First-principles data

(111) Heusler Co2HfAl surface, terminated by half a plane of Co, with Al beneath by r²SCAN => E_vac − EF 4.10 eV
Y3Co4B4N3 (I4/mmm), (103) surface, ending in Y over Y and Co by r²SCAN => E_vac − EF 2.98 eV
(10-10) α-IrSn4 surface, terminated by half a plane of Sn, with Sn beneath by r²SCAN => E_vac − EF 4.29 eV
Co2CrGa (Fm-3m), (100) surface, ending in CrGa over 2 Co by r²SCAN => E_vac − EF 3.96 eV
(110) cubic Ba3Bi4O12 surface (Im-3m, #229), terminated by half a plane of Ba2Bi2, with O beneath by r²SCAN => E_vac − EF 5.58 eV
CaCu5-type YFe5 (P6/mmm), (10-11) surface, ending in half a plane of Fe over Fe and YFe2 by r²SCAN => E_vac − EF 3.89 eV
(110) cubic LuCu5 surface, terminated by 2 Cu, with LuCu3 beneath by r²SCAN => E_vac − EF 4.30 eV
(111) cubic YCu4In surface (F-43m, #216), In-terminated, with Cu beneath by r²SCAN => E_vac − EF 4.67 eV
(310) monoclinic Sc6Te2Se surface (C2/m, #12), Te-terminated, with Sc beneath by r²SCAN => E_vac − EF 3.34 eV
(0001) hexagonal Hf2Fe12P7 surface (P-6, #174), HfFe6P4-terminated, with HfFe6P3 beneath by r²SCAN => E_vac − EF 4.66 eV
(100) fluorite-type CoSi2 surface, terminated by 2 Si, with Co beneath by r²SCAN => E_vac − EF 4.75 eV; vs measured: CoSi2 (Fm-3m): work function = 4.55 eV (polycrystal)
(10-14) hexagonal NaNbS2 surface (P63/mmc, #194), S-terminated, with S and Na2Nb2 beneath by r²SCAN => E_vac − EF 3.57 eV
Sn3Ge (P-4m2), (101) surface, ending in SnGe over Sn by r²SCAN => E_vac − EF 4.49 eV
(001) monoclinic Ca5Si4 surface (C2/m, #12), CaSi-terminated, with CaSi and CaSi beneath by r²SCAN => E_vac − EF 3.25 eV
Cu2InGaTe4 (I-42m), (101) surface, ending in In over Te by r2SCAN+rVV10 => E_vac − EF 4.81 eV
ScSn3 (Cmcm), (010) surface, ending in 2 Sn over Sc by r²SCAN => E_vac − EF 4.39 eV
(001) monoclinic Tb2Al3Si2 surface (C2/m, #12), terminated by half a plane of Al, with Al and Tb beneath by r²SCAN => E_vac − EF 4.44 eV
LaRuGe3 (I4mm), (100) surface, ending in LaRuGe3 over LaRuGe3 by r²SCAN => E_vac − EF 4.02 eV
(001) tetragonal Ca5Au3 surface (I4/mcm, #140), terminated by 2 Ca, with CaAu2 beneath by r²SCAN => E_vac − EF 2.90 eV
(001) tetragonal Y3Au2In surface (P4/mmm, #123), In-terminated, with Y beneath by r²SCAN => E_vac − EF 4.00 eV
(103) tetragonal CaY2Cu3 surface (P4/mmm, #123), Cu-terminated, with CaY2Cu beneath by r²SCAN => E_vac − EF 3.13 eV
Co2VSn (Fm-3m), (111) surface, ending in Co over Sn by r²SCAN => E_vac − EF 3.85 eV
(100) tetragonal YbMn4Al8 surface (I4/mmm, #139), YbAl4-terminated, with Al beneath by r²SCAN => E_vac − EF 4.22 eV
(110) cubic NbO surface (Pm-3m, #221), terminated by half a plane of Nb2O2, with NbO beneath by r²SCAN => E_vac − EF 2.49 eV